Within PBEsol+SOC, Fe4PdNi5 (space group Pmmm) is found to have a magnetization M of 1.42 Bohr magnetons per atom.

The (110) surface of Ru4FeGa5 (space group P4/mmm) (8.4 Å film) was studied in HSEsol, where its magnetization M equals 0.39 Bohr magnetons per atom.

EuLi$_2$GeS$_4$ (space group I$\bar{4}$2m) was studied in HISS, where its magnetization M equals 0.88 Bohr magnetons per atom.

Within rev-vdW-DF2, the (111) surface of Al$_2$Ti$_6$C (space group Fm$\bar{3}$m) (film 18.9 angstroms in thickness) is found to have a magnetization M of 0.16 Bohr magnetons per atom.

A thin (110)-oriented layer of Ti$_2$CO (thickness ~8 Å, V replacing the outermost Ti atoms) was studied in HSE06 hybrid DFT (remark: doubtful: the result may owe much to the strain of another method's geometry), where its magnetization M equals 0.40 Bohr magnetons per atom.

Within r2SCAN meta-GGA, BiNiCe (space group F$\bar{4}$3m) is found to have a magnetization M of 0.30 Bohr magnetons per atom.

Co$_4$IrFe (space group Pmmm) was studied in HSE06 hybrid DFT (remark: not the ground state), where its magnetization M equals 1.97 Bohr magnetons per atom.

The (11$\bar{2}$0) surface of MnBaP$_2$Se$_8$ (space group P$\bar{3}$) (film 9.1 angstroms in thickness) was studied in HSE12s, where its magnetization M equals 0.25 Bohr magnetons per atom.

The (001) surface of FeMgF$_4$ (space group C2/c) (film 7.1 angstroms in thickness) was studied in DFT (PBEsol), where its magnetization M equals 0.67 Bohr magnetons per atom.

Within DFT (PBEsol), the (110) surface of AlPt$_2$Co$_3$ (space group P4/mmm) (film 7.6 angstroms in thickness) is found to have a magnetization M of 0.83 Bohr magnetons per atom.

Pt$_3$Rh$_2$Cr (space group Cm) was studied in r2SCAN meta-GGA (remark: doubtful), where its magnetization M equals 0.26 Bohr magnetons per atom.

A thin (100)-oriented layer of PtFe$_3$ (thickness ~7 Å, Mo replacing the outermost Fe atoms) was studied in DFT (PBEsol), where its magnetization M equals 0.77 Bohr magnetons per atom.

Within DFT (PBEsol), a thin (001)-oriented layer of NdTe (neodymium monotelluride) (thickness ~10 Å, Y replacing the outermost Nd atoms) is found to have a magnetization M of 0.61 Bohr magnetons per atom.

Within PBEsol+SOC, the (001) surface of TbB$_{12}$ (terbium dodecaboride) (space group Fm$\bar{3}$m) (film 7.4 angstroms in thickness) is found to have a magnetization M of 0.43 Bohr magnetons per atom.

Within r2SCAN meta-GGA, the (010) surface of FeTlBr$_3$ (space group Pnma) (film 5.7 angstroms in thickness) is found to have a magnetization M of 0.80 Bohr magnetons per atom.

Within HSEsol, a (001) film of Ta2W (about 10 Å thick, with V for the outermost Ta) is found to have a magnetization M of 0.43 Bohr magnetons per atom.

The (001) surface of RhCa$_2$F$_8$ (space group C2/m) (film 4.2 angstroms in thickness) was studied in HSE12s, where its magnetization M equals 0.09 Bohr magnetons per atom.

Within HISS, a thin (11$\bar{2}$0)-oriented layer of RhBaTeO$_6$ (approximately 8 Å thick, indexed in the ordered unit cell, with Se on the outermost O sites) is found to have a magnetization M of 0.04 Bohr magnetons per atom.

Within HSE06 hybrid DFT, the (100) surface of orthorhombic FeLuO$_3$ (space group Pnma) (film 5.5 angstroms in thickness) is found to have a magnetization M of 1.00 Bohr magnetons per atom.

Within GAM, the (100) surface of Fe$_5$Mn$_2$ (space group P$\bar{1}$) (film 8.7 angstroms in thickness) is found to have a magnetization M of 3.15 Bohr magnetons per atom.

The (100) surface of tetragonal Rh$_2$MnSb (film 4.1 angstroms in thickness) was studied in r2SCAN meta-GGA, where its magnetization M equals 1.24 Bohr magnetons per atom.

The (100) surface of AgMnO2 (space group C2/m) (10.7 Å film) was studied in vdW-DF-C09 (remark: not the ground state), where its magnetization M equals 1.00 Bohr magnetons per atom.

Within HSE06 hybrid DFT, the (110) surface of InCuCoSc (space group F$\bar{4}$3m) (film 8.8 angstroms in thickness) is found to have a magnetization M of 0.37 Bohr magnetons per atom.

The (111) surface of NpCs$_2$Br$_6$ (space group Fm$\bar{3}$m) (film 6.3 angstroms in thickness) was studied in DFT (PBEsol), where its magnetization M equals 0.33 Bohr magnetons per atom.

Within HISS, the (10-10) surface of Rb2LiCrI6 (space group P-3m1) (6.8 Å film) is found to have a magnetization M of 0.30 Bohr magnetons per atom.

Within DFT (PBEsol), the (11-20) surface of InMnGaF6 (space group P312) (5.4 Å film) is found to have a magnetization M of 0.56 Bohr magnetons per atom.

CrAsS$_4$ (space group C2/m) was studied in PBEsol+U+SOC, where its magnetization M equals 0.50 Bohr magnetons per atom.

Within r2SCAN+rVV10, Co5Cu7 (space group Cmmm) is found to have a magnetization M of 0.77 Bohr magnetons per atom.

The (100) surface of VCaAs$_2$O$_8$ (space group C2/m) (film 12.0 angstroms in thickness) was studied in EV93, where its magnetization M equals 0.03 Bohr magnetons per atom.

Within HSE06 hybrid DFT, the (100) surface of Sn$_4$CoFe (space group I422) (film 6.3 angstroms in thickness) is found to have a magnetization M of 0.55 Bohr magnetons per atom.

Within DFT (PBEsol), the (11$\bar{2}$0) surface of Al$_4$NiCo$_2$ (space group R3m) (film 4.1 angstroms in thickness) is found to have a magnetization M of 0.22 Bohr magnetons per atom.

Within HSE06 hybrid DFT, the (010) surface of Fe$_3$Si$_4$ (space group C2/m) (film 7.2 angstroms in thickness) is found to have a magnetization M of 1.08 Bohr magnetons per atom.